First-principles data

Compound, System, Functional, Remark, NQCC C_Q for ¹⁷O [MHz]
amorphous InGaZnO4 of low density (5.53 g/cm³), "O atom (bonded to 2 In and 1 Zn at 1.97 to 2.15 Å), defect-free, quenched sample 1", r²SCAN with semicore states, such values missed their lab check; a learned potential made the glass, 5.75